CsGdMnSe3 [Cmcm] was studied in r2SCAN+rVV10 shifted to the HSE06 gap, where its onset of direct absorption at 1 per μm equals 3.15 eV, its calculated onset above band gap equals 0.20 eV, its onset of direct absorption at 10 per μm equals 3.43 eV, its direct absorption at 589 nm equals 0.00 per μm and its efficiency of an ideal solar cell 0.5 μm thick by direct absorption equals 3.1 %. Within r2SCAN meta-GGA, SrAs2O6 [P63/mcm] is found to have a bulk modulus of 125 GPa. CuC3N3H4Br [P-1] was studied in HSE06 hybrid DFT, where its calculated band gap equals 3.88 eV. RaEuBr4 [C2/c] was studied in r2SCAN+rVV10, where its energy of formation equals -2.37 eV/atom. Within r2SCAN meta-GGA, HfZr5Zn4 [P4/mmm] is found to have a states at the Fermi level per eV per atom of its element (Hf 5d) of 0.80, a states at the Fermi level per eV per atom of its element (Zr 4d) of 0.72 and a states at the Fermi level per eV per atom of its element (Zn 3d) of 0.008. Within r2SCAN meta-GGA, Ru3Pt5 [P4/mmm] is found to have a reflectance (450 nm) of 73 %, a reflectance (550 nm) of 74 %, a reflectance (633 nm) of 76 % and a reflectance (650 nm) of 77 %. Within r2SCAN shifted to the HSE06 gap, LaCrSe3 [Pnma] is found to have a refractive index at 589 nm (along a) of 3.73, a refractive index at 589 nm (along b) of 3.59 and a refractive index at 589 nm (along c) of 3.77. Ba7Zr(BO3)6 [R-3] was studied in r2SCAN meta-GGA, where its mean electron mass equals 4.50 m_e. FeTi4(PO4)6 [P-1] was studied in r2SCAN+U, where its bulk over shear modulus equals 2.17, its longitudinal sound speed equals 7.82 km/s, its transverse sound speed equals 4.18 km/s, its mean sound speed equals 4.67 km/s, its Debye temperature equals 597 K and its minimum lattice thermal conductivity equals 1.7 W/(m K). PbPtF6 [R-3m] was studied in r2SCAN meta-GGA, where its hole mass (in the ab plane) equals 4.9 m_e and its hole mass (along c) equals 1.0 m_e. Within r2SCAN meta-GGA, La3PdN [Pnma] is found to have a width of hyperbolic range of 0.00 eV and a mean interband ε2 from 800 to 2500 nm of 31. CsOCN [Ima2] was studied in HSE06 hybrid DFT, where its calculated least direct gap equals 5.99 eV and its calculated band gap with spin-orbit coupling equals 5.96 eV. Within HSE06 hybrid DFT, MgCd2UO6 [P21/c] is found to have a calculated band gap of 3.52 eV. Within r2SCAN meta-GGA, Ba2Ga7Sn [P-4m2] is found to have a calculated band gap of 0.00 eV. Within r2SCAN meta-GGA, LaY2Au3 [P4/mmm] is found to have a volume of 24.2 Å³/atom. CaCuSi [P63/mmc] was studied in r2SCAN meta-GGA, where its field gradient Vzz (Ca) equals -1.12 ×10²¹ V/m², its field gradient's asymmetry (Ca) equals 0.00, its quadrupole coupling size (Ca) equals 1.11 MHz, its highest NQR line (Ca) equals 0.237 MHz, its field gradient Vzz (Cu) equals 3.14 ×10²¹ V/m² and its field gradient's asymmetry (Cu) equals 0.00. AgFe(SeO3)2 [Pna21] was studied in r2SCAN+U, where its mean electron mass equals 17.00 m_e. Cu2In2Sn [C2/c] was studied in r2SCAN meta-GGA, where its colour CIELAB (L*) equals 91, its colour CIELAB (a*) equals 0.00, its colour CIELAB (b*) equals 2 and its colour CIELAB (C*) equals 2. SrPd4CuIn2 [R-3m] was studied in r2SCAN meta-GGA, where its unscreened plasma energy of free electrons equals 5.68 eV, its least unscreened plasma energy over polarisations equals 3.98 eV, its lowest plasmon equals 10.45 eV, its plasmonic quality −ε1/ε2 at 633 nm equals 0.75, its sunlight absorbed by an opaque piece equals 33 % and its daylight through a 10 nm film equals 41 %. Within r2SCAN meta-GGA, HfNiRhPd [Pmmm] is found to have a site moments (Hf) of -0.06 μB, a site moments (Ni) of 0.50 μB, a site moments (Rh) of 0.20 μB and a site moments (Pd) of 0.10 μB. Within r2SCAN meta-GGA, Sr2PdPt3Ga4 [P-4m2] is found to have a resistivity times mean free path along worst axis of 35.2 ×10⁻¹⁶ Ω m². Within r2SCAN+rVV10, La4PSe3 [Cmmm] is found to have a nearest neighbours (La–P) of 2.94 Å and a nearest neighbours (La–Se) of 3.04 Å. PbMgPuO6 [P-31c] was studied in r2SCAN meta-GGA, where its electrons per atom (filled shells, Pu 5f) equals 4.8, its band centre from the Fermi level (filled shells, Pu 5f) equals -2.71 eV, its electrons per atom (filled shells, O 2p) equals 4.7 and its band centre from the Fermi level (filled shells, O 2p) equals -3.30 eV. Within r2SCAN meta-GGA, Co2AsTe [P-6m2] is found to have a net moment of 0.63 μB/atom.